First-principles data

Task: estimate the DFT (r2SCAN) result for SrAg$_{4}$Ge$_{2}$ (strontium silver germanide) (space group P2/m, No. 10).
Answer: a 4.443 angstrom, lattice constant b 4.451 angstrom and length of lattice vector c 7.544 angstrom

Task: estimate the EAM (force field) result for TiAu4 (space group I4/m).
Answer: average volume per atom 17.4 Å^3/atom

Task: estimate the DFT (PBEsol) result for the (010) surface of MgNiIn (space group Pnma) (4.3 Å film) (remark: doubtful).
Answer: average DOS within approximately ±0.2 eV of the Fermi level 0.390 states/eV per atom

Task: estimate the SCAN result for Cd2Ge (space group Fm-3m).
Answer: average DOS within approximately ±0.4 eV of the Fermi level 0.244 states/eV per atom